Simulation summary

monoclinic MoW₂Al₃O₁₂ (#12)
functional: DFT-r2SCAN
W–neighbour distance averaged over the 6 closest atoms: 1.952 Å
Mo–neighbour distance averaged over the 6 closest atoms: 2.026 Å

monoclinic bismuth tungstate (#12)
functional: DFT-r2SCAN
W–neighbour distance averaged over the 6 closest atoms: 1.936 Å

WInO4 (P21/c)
functional: DFT-r2SCAN
W–neighbour distance averaged over the 6 closest atoms: 1.967 Å

monoclinic MoVW₂Se₈ (#3)
functional: r2SCAN+rVV10
W–neighbour distance averaged over the 6 closest atoms: 2.544 Å